Calculated properties

compound	symmetry	case	method	remark	result	experiment
rocksalt calcium selenide	No. 225	-	DFT (PBE)	-	calculated band gap 2.08 eV	band gap = 3.85 eV (NaCl type, single crystal, 2 K, indirect, X conduction band to Gamma valence band)
WMoSe2Te2	No. 156	uniaxially strained by -2.4% along [1-100]	DFT (LDA)	-	calculated direct gap Eg,dir 1.254 eV	-
AuAlCr4S8	No. 216	-	DFT (PBE)	-	largest local magnetic moment (spin contribution) 2.910 Bohr magnetons	-
GaAlAs2	P3m1	on the lattice of GaAlP2	HSE06@PBE	-	calculated direct gap Eg,dir 2.072 eV	-
RuNiGe2	No. 4	(010) biaxial strain, ε = +0.5%	DFT (PBE)	-	mean atomic volume 13.9 Å3/atom	-
Mg4CdZnO6	No. 164	-	DFT (PBE)	-	mean atomic volume 10.6 Å3/atom	-
Cs4HfZrI12	No. 166	(10-10) biaxial strain, ε = +2%	DFT (PBEsol)	-	lattice parameter along the a axis 8.124 Å; length of lattice vector c 40.69 Å; density 4.901 g/cc; average nearest-neighbor distance 3.110 Å; shortest I–X distance (X in the first shell) 2.825 Å; distance from iodine to the furthest atom in its first coordination sphere 2.854 Å	-
PdNi2ZnSb4	No. 10	(100) in-plane biaxial strain of +3%, no out-of-plane cell relaxation	DFT (PBE)	-	average nearest-neighbor distance 2.667 Å; shortest Zn–X distance (X in the first shell) 2.659 Å; distance from zinc to the furthest atom in its first coordination sphere 2.960 Å	-
HfWO5	No. 31	(010) biaxial strain, ε = +2%	DFT (PBE)	-	electron effective mass 0.66 m₀	-
Sc4AlN5	I4/mmm	-	PET-MAD-S 1.6+D3(BJ) (machine-learned potential)	-	ΔEf -2.09 eV atom⁻¹	-
BaCaMn2Bi4	No. 99	(100) biaxial strain, ε = -1%	DFT (PBEsol)	not the ground state	mean atomic volume 28.1 Å3/atom	-
Ta3TiSi8	No. 21	-	LAK	-	mean density of states in a window of roughly ±0.4 eV centred on EF 0.271 states/eV per atom	-
Ca2ZrRuO6	No. 87	external pressure of 1.5 GPa	DFT (PBEsol)	-	mean atomic volume 12.0 Å3/atom	-
Mg3Cd3SeTe5	P3m1	-	PET-MAD-S 1.6 (machine-learned potential)	-	second-order elastic constant C44 9.88 GPa; Poisson's ratio (Hill) 0.359; polycrystalline longitudinal sound velocity 3.357 km s⁻¹; shear sound speed (polycrystalline) 1.573 km s⁻¹; θD from elastic constants 163.8 K	-
α-zirconium	-	uniaxially strained by -0.5% along [0001]	DFT (PBE)	-	lowest optical phonon frequency at Γ (imaginary shown as negative) 77.12 cm⁻¹	-
InGaN2	No. 156	(0001) biaxial strain, ε = -1.2%	GFN1-xTB (tight binding)	-	mean atomic volume 14.7 Å3/atom	-